DFT results

Within HSE06 (partly with r²SCAN force constants) + T-matrix and Boltzmann transport, a titanium-on-gallium substitution in beta-gallium sesquioxide (Ga_oct site, charge state +1, n_def = 1 × 10²⁰ cm⁻³, scattering by free carriers not included) (remark: the same calculation in r2SCAN missed its lab check on dopants that give free carriers; the defect's scattering is probably a little low; the change in the bonds probably reaches beyond the atoms calculated) is found to have a ⟨τ_ph-def⁻¹⟩ at 1.5 THz of 0.34 ns⁻¹, a ⟨τ_ph-def⁻¹⟩ at 2 THz of 1.6 ns⁻¹, a ⟨τ_ph-def⁻¹⟩ at 3 THz of 7.4 ns⁻¹, a ⟨τ_ph-def⁻¹⟩ at 4 THz of 33 ns⁻¹ and a ⟨τ_ph-def⁻¹⟩ at 6 THz of 30 ns⁻¹.
Within HSE06 (partly with r²SCAN force constants) + T-matrix and Boltzmann transport, an erbium-on-silicon substitution in 4H-carborundum (4H polytype, quasicubic silicon site, -1 charge state, defect density 1 × 10²⁰ cm⁻³, without phonon-electron scattering) (remark: the same calculation in r2SCAN missed its lab check on dopants that give free carriers; the defect's scattering is probably a little low; from a small supercell, whose images affect the defect strongly) is found to have a ⟨τ_ph-def⁻¹⟩ at 2 THz of 7.8 ns⁻¹, a ⟨τ_ph-def⁻¹⟩ at 3 THz of 1100 ns⁻¹, a ⟨τ_ph-def⁻¹⟩ at 4 THz of 120 ns⁻¹, a ⟨τ_ph-def⁻¹⟩ at 6 THz of 65 ns⁻¹, a ⟨τ_ph-def⁻¹⟩ at 8 THz of 85 ns⁻¹ and a ⟨τ_ph-def⁻¹⟩ at 12 THz of 86 ns⁻¹.
Within r²SCAN + T-matrix and Boltzmann transport, Ge on As's site in zinc-blende GaAs (F-43m) (charge -1, no free-carrier scattering, 1e20 defects/cm³) (remark: this method missed its lab check on dopants that give free carriers; the defect's scattering is probably a little low; the change in the bonds probably reaches beyond the atoms calculated) is found to have a ⟨τ_ph-def⁻¹⟩ at 0.5 THz of 0.0014 ns⁻¹, a ⟨τ_ph-def⁻¹⟩ at 1 THz of 0.029 ns⁻¹, a ⟨τ_ph-def⁻¹⟩ at 1.5 THz of 0.32 ns⁻¹, a ⟨τ_ph-def⁻¹⟩ at 2 THz of 5.1 ns⁻¹, a ⟨τ_ph-def⁻¹⟩ at 3 THz of 6.1 ns⁻¹ and a ⟨τ_ph-def⁻¹⟩ at 4 THz of 0.27 ns⁻¹.
Within r²SCAN + T-matrix and Boltzmann transport, the iron interstitial in aluminium nitride (AlN) (charge state 0, 2 unpaired spins, defect concentration 1e20 cm⁻³) (remark: this method missed its lab check; leaves out scattering by the defect's spin or reorientation) is found to have a ⟨τ_ph-def⁻¹⟩ at 2 THz of 1.0 ns⁻¹, a ⟨τ_ph-def⁻¹⟩ at 3 THz of 10 ns⁻¹, a ⟨τ_ph-def⁻¹⟩ at 4 THz of 170 ns⁻¹, a ⟨τ_ph-def⁻¹⟩ at 6 THz of 170 ns⁻¹, a ⟨τ_ph-def⁻¹⟩ at 8 THz of 120 ns⁻¹ and a ⟨τ_ph-def⁻¹⟩ at 12 THz of 94 ns⁻¹.
Within PBEsol (partly with r²SCAN force constants) + T-matrix and Boltzmann transport, a niobium-on-zinc substitution in zinc monoxide (ZnO) (+3 charge state, 1 × 10²⁰ defects per cm³, excluding phonon scattering by free carriers) (remark: the same calculation in r2SCAN missed its lab check on dopants that give free carriers; the defect's scattering is probably a little low; the change in the bonds probably reaches beyond the atoms calculated) is found to have a ⟨τ_ph-def⁻¹⟩ at 1.5 THz of 17 ns⁻¹, a ⟨τ_ph-def⁻¹⟩ at 2 THz of 63 ns⁻¹, a ⟨τ_ph-def⁻¹⟩ at 3 THz of 100 ns⁻¹ and a ⟨τ_ph-def⁻¹⟩ at 4 THz of 94 ns⁻¹.
Within HSE06 (partly with r²SCAN force constants) + T-matrix and Boltzmann transport, the hydrogen interstitial in β-trisilicon tetranitride (+1 charge state, 1 × 10²⁰ defects per cm³, excluding phonon scattering by free carriers) (remark: the same calculation in r2SCAN missed its lab check on dopants that give free carriers; the defect's scattering is probably a little low; this method makes the pure crystal's conductivity far too high) is found to have a ⟨τ_ph-def⁻¹⟩ at 2 THz of 0.071 ns⁻¹, a ⟨τ_ph-def⁻¹⟩ at 3 THz of 0.45 ns⁻¹, a ⟨τ_ph-def⁻¹⟩ at 4 THz of 1.4 ns⁻¹, a ⟨τ_ph-def⁻¹⟩ at 6 THz of 9.3 ns⁻¹, a ⟨τ_ph-def⁻¹⟩ at 8 THz of 15 ns⁻¹ and a ⟨τ_ph-def⁻¹⟩ at 12 THz of 36 ns⁻¹.
The lithium interstitial in gallium mononitride (GaN) (+1 charge state, 1 × 10²⁰ defects per cm³, excluding phonon scattering by free carriers) was studied in r²SCAN + T-matrix and Boltzmann transport (remark: this method missed its lab check on dopants that give free carriers; the defect's scattering is probably a little low), where its ⟨τ_ph-def⁻¹⟩ at 1 THz equals 0.020 ns⁻¹, its ⟨τ_ph-def⁻¹⟩ at 1.5 THz equals 0.11 ns⁻¹, its ⟨τ_ph-def⁻¹⟩ at 2 THz equals 0.37 ns⁻¹, its ⟨τ_ph-def⁻¹⟩ at 3 THz equals 2.4 ns⁻¹, its ⟨τ_ph-def⁻¹⟩ at 4 THz equals 16 ns⁻¹ and its ⟨τ_ph-def⁻¹⟩ at 6 THz equals 58 ns⁻¹.
Within HSE06 (partly with r²SCAN force constants) + T-matrix and Boltzmann transport, a gold-on-aluminum substitution in alpha-aluminum(III) oxide (R-3c, no. 167) (charge state -2, off-center Au, free-carrier scattering neglected, defect concentration 1×10²⁰ cm⁻³) (remark: the same calculation in r2SCAN missed its lab check on dopants that give free carriers; the defect's scattering is probably a little low) is found to have a ⟨τ_ph-def⁻¹⟩ at 2 THz of 52 ns⁻¹, a ⟨τ_ph-def⁻¹⟩ at 3 THz of 160 ns⁻¹, a ⟨τ_ph-def⁻¹⟩ at 4 THz of 53 ns⁻¹, a ⟨τ_ph-def⁻¹⟩ at 6 THz of 140 ns⁻¹, a ⟨τ_ph-def⁻¹⟩ at 8 THz of 190 ns⁻¹ and a ⟨τ_ph-def⁻¹⟩ at 12 THz of 230 ns⁻¹.